When Ni(dmap) adsorbed on Ni/Si-terminated NiSi(111) precovered with 10.4 O per nm² (1.16 nm² cell, dmap: 1-dimethylamino-2-propoxide) is calculated with rev-vdW-DF2 (remark: the surface itself rearranges; the layer rearranges into a lower form than its reference; the layer has a lower arrangement that the search missed; the search may have missed a lower arrangement of the layer; may include a further rebuilding of the surface), the closest Ni(ads)–Si(surf) contact is 2.21 angstrom, the shortest bond from adsorbate Ni to surface Ni is 2.45 angstrom, the closest O(ads)–Si(surf) contact is 1.71 angstrom, the closest O(ads)–Ni(surf) contact is 2.16 angstrom, the d_max(C-C) within the adsorbate is 1.54 angstrom and the C–O bond length in the adsorbate is 1.45 angstrom.